DFT results

- ordered Zr₀.₅Ti₀.₅Si₂(010) surface in Pmmn, #59, slab thickness = 5.4 Å: PBE+rVV10L density of states within about 0.2 eV of the Fermi energy 0.494 states/eV per atom
- FeB-type TiSi in Pnma, (010) surface, 3.6 Å film: LDA density of states within about 0.2 eV of the Fermi energy 0.894 states/eV per atom
- rock-salt TiN in Fm-3m: r²SCAN density of states within about 0.2 eV of the Fermi energy 0.394 states/eV per atom, ⟨v_F⟩ 7.507 10⁵ m/s
- Ga₂Ta₃ in P4/mbm, #127: RPBE density of states within about 0.2 eV of the Fermi energy 0.308 states/eV per atom